First-principles data

| crystal | symmetry | system | functional | remark | result |
|---|---|---|---|---|---|
| Al3PNSb | Imm2, No. 44 | - | PBE+D4 | - | mean density of states in a window of roughly ±0.2 eV centred on E_F 0.207 states/eV per atom |
| Na2VO3 | Cmc21, No. 36 | keeping the Na2SiO3 lattice | PBEsol | - | highest spin magnetic moment among all atomic sites 0.877 Bohr magnetons |
| HgCdSb | F-43m, No. 216 | - | LDA | - | lowest Γ-point phonon frequency excluding acoustic modes (imaginary reported as negative) 80.67 cm^-1 |
| Sr3HfSn2O9 | Cmmm, No. 65 | - | r2SCAN | - | enthalpy of formation -2.90 eV per atom |
| A-site-ordered perovskite CaCu3Ti4O12 | - | (111) plane strained biaxially by -1.5% | PBEsol | - | magnetic moment 0.15 μB/atom |
| CaTl2Si2 | P4mm, No. 99 | +1% biaxial strain parallel to (110), zero out-of-plane strain | PBEsol | doubtful | mean density of states in a window of roughly ±0.2 eV centred on E_F 0.245 states/eV per atom |
| WMo | Ama2 | -1.2% uniaxial strain along [010] | PBE | doubtful | mean density of states in a window of roughly ±0.2 eV centred on E_F 0.431 states/eV per atom |
| Cd4BeSe2Te3 | Imm2, No. 44 | - | PBEsol | - | electron effective mass m* 0.08 m₀ |
| KSr2AsBr2 | P-6m2, No. 187 | - | PBEsol | without LO-TO splitting | highest optical phonon frequency at Γ 187 cm^-1 |
| CdMnSeTe | Cm, No. 8 | -0.75% uniaxial deformation along [100] | HSE06 | - | calculated bandgap energy 1.62 eV |
| AgPO2 | P4mm | - | PBE+D3(BJ) | - | ρ_calc 5.804 g cm⁻³; mean nearest-neighbour (NN) spacing 1.947 angstrom; a-axis lattice constant 3.247 angstrom; lattice parameter c 4.635 angstrom; average distance from the P site to its 4 nearest neighbors 1.755 angstrom |
| KLi2PS4 | I-42m | - | PBE | - | compression modulus 29 GPa |
| MnHg2S3 | I-4m2, No. 119 | (100) plane strained biaxially by +1% | PBEsol | - | V/N 23.5 Å^3/atom |
| Li8PbO6 | R-3 | +1.6% uniaxial strain along [0001], other dimensions held | SevenNet-0+D3(BJ) (machine-learned potential) | - | E_strain 0.997 meV per atom; applied uniaxial stress (σ > 0 for tension) 2.210 GPa |
| MnO | I-4m2, No. 119 | (001) plane strained biaxially by +1.5% | HSEsol | - | magnetic moment 0.00 μB/atom |
| InGaAlP3 | Imm2, No. 44 | (001) plane strained biaxially by +2% | GFN1-xTB (tight binding) | - | E_strain 5.181 meV per atom; average in-plane stress (tensile positive) 1.758 GPa |